Calculated properties

Zn$_4$NiCuGa$_2$ (P4/mmm) / DFT (r2SCAN) (remark: doubtful) / DOS within ~0.2 eV of E$_F$ 0.288 states/eV per atom
Y$_4$Au$_3$Sb (I4/mmm) / DFT (PBEsol) / mass density 9.537 g/cm^3 / average nearest-neighbor distance ⟨d$_{NN}$⟩ 3.045 Å / lattice constant a 5.057 Å / cell length c 14.55 Å / mean distance d$_{avg}$ of the 14 nearest atoms from the Y site 3.322 Å